{"compound": "antimony in silver at −1.5 GPa and 370 °C", "method": "VASP (PBE)", "remark": "positive pressure is hydrostatic tension", "solute–vacancy binding energy [eV]": 0.289, "energy barrier for exchange [eV]": 0.476, "relaxation volume per solute atom [Å3]": 7.64, "log10 of the solute diffusion coefficient in cm²/s": -12.67}
{"compound": "antimony in copper at −0.5 GPa and 400 °C", "method": "Our DFT code (LDA)", "remark": "positive pressure is hydrostatic tension", "solute–vacancy binding energy [eV]": 0.600, "relaxation volume per solute atom [Å3]": 11.0, "attempt frequency Γ_0 [THz]": 3.57, "log10 of the solute diffusion coefficient in cm²/s": -14.65}